Calculated properties

an O vacancy near the interface of amorphous SiO2 on amorphous InGaZnO4 (model 2), 1.7 Å into the amorphous SiO2 from interface 1 by HISS (remark: one site in one model; shallow levels aren't counted; includes a wider rearrangement of the stack) -> preferred charge state for a Fermi level at the valence band top of amorphous InGaZnO4 2 e, q at EF = E_CBM of amorphous InGaZnO4 0.00 e
single oxygen vacancy flanked by 2 N that substitute for 2 O, near the interface of amorphous Al2O3 on amorphous InGaZnO4, within non-crystalline Al2O3, 0.4 Å from interface no. 2 by TASK (remark: one site in one model; shallow levels aren't counted; a nearby site is lower; a lower state of another sort isn't counted; the defect moves or rebonds away from this site; includes a wider rearrangement of the stack) -> preferred charge state for a Fermi level at the valence band top of amorphous InGaZnO4 4 e, q at EF = E_CBM of amorphous InGaZnO4 0.00 e
an O vacancy with added S near the interface of amorphous HfO2 on amorphous InGaZnO4, 0.8 Å into the amorphous InGaZnO4 from interface 1 by r2SCAN meta-GGA (remark: one site in one model; shallow levels aren't counted; the passivant doesn't stay bonded at the defect; includes a wider rearrangement of the stack) -> preferred charge state for a Fermi level at the valence band top of amorphous InGaZnO4 4 e, q at EF = E_CBM of amorphous InGaZnO4 2 e